Q: What does r2SCAN give for the (110) surface of BaZrGeO5 (C2/c) (ending in O over Ba)?
A: The outer atoms move out from slab middle (O) is -0.36 Å.

Q: What does r2SCAN give for a (0 0 1) slab of MgGe(PO4)2 (C2/m) (terminated by half a layer of Ge, with O beneath)?
A: The surface energy is 1.09 J/m2.

Q: What does r²SCAN+rVV10 with HSE06 band edges give for a substitutional K impurity at the Ba site (K_Ba) in barium telluride (BaTe) (P63/mmc) (at the chemical potential limit most favorable to the defect) (remark: further charges may be stable)?
A: The formation energy with Fermi level in mid gap is -0.11 eV.

Q: What does HSE06 give for a substitutional F impurity at the Te site (F_Te) in zinc-blende cadmium telluride (F-43m) (remark: shallow levels aren't counted)?
A: The highest stable charge is 1 e and the lowest stable charge is -1 e.